crystal; method; remark; result
SrSn(010) deposited on KF(100); r2SCAN+rVV10; this method failed a lab check: work of separation; interfacial work of separation 0.340 J m-2
SnO2(100) deposited on HfS2(0001), fit 2; r2SCAN+rVV10; -; "interfacial work of separation 0.282 J m-2; shortest interatomic distance across the interface 3.05 Å; dipole-induced potential shift at the interface 0.352 eV"
hexagonal BN(0001) deposited on ScAlN2(010) [wurtzite (10-10)]; r2SCAN+rVV10; -; "interfacial work of separation 0.668 J m-2; shortest interatomic distance across the interface 1.62 Å; dipole-induced potential shift at the interface 0.288 eV"
bilayer Li2WSe4; r2SCAN+rVV10; this method failed a lab check: work of separation; work of adhesion 0.208 J m-2
BeAl2O4(100) with a TiAl(101) overlayer; r2SCAN+rVV10; this method failed a lab check: a work of adhesion's change between two substrates; "interfacial work of separation 1.72 J m-2; min(W_sep, 2γ_metal) 1.72 J m-2; θc 99.1 deg"
I4/mmm In(101) on P-6m2 GaSe(0001); r2SCAN+rVV10; this method failed a lab check: work of separation; interfacial work of separation 0.309 J m-2
Ir(111) deposited on trigonal SiO2(01-11), fit 2; r2SCAN+rVV10; this method failed a lab check: work of separation; interfacial work of separation 1.31 J m-2
Fm-3m MgS(100) on Aea2 Si2CN4(100); r2SCAN+rVV10; -; "interfacial work of separation 0.676 J m-2; shortest interatomic distance across the interface 2.02 Å; dipole-induced potential shift at the interface -1.53 eV"